Simulation summary

* ruthenium at the Σ27 (115)[1-10] symmetric tilt boundary in face-centered cubic copper, solute on the roomiest Cu site, 1.00 nm² of boundary per solute atom: DFT-r2SCAN (remark: this method missed its lab check) dopant or impurity segregation energy, bulk Cu substitutional site as zero (negative if trapped) -0.19 eV